| Crystal | Space group | System | Theory | Result |
|---|---|---|---|---|
| ScNbCo2Sb2 | Pmn2_1 | (110) face, 11.3 Å film | HSE | ionization potential 4.2 eV |
| Bi8Te9S3 | Pm | - | rev-vdW-DF2 | calculated electronic band gap 0.6 eV |
| V2Mo13 | P-1 | (010) face, 12.7 Å film | r2SCAN+SOC | electronic density of states near the Fermi level (within about 0.2 eV) 0.686 states/eV per atom |
| Sr3Al2MoO9 | P-3m1 | neutral oxygen-site vacancy (V_O) (next to 1 Al and 1 Mo), 45-atom cell | r2SCAN+rVV10 | calculated widest band gap in the vicinity of the Fermi level 1.437 eV; calculated occupied-unoccupied gap 0.134 eV |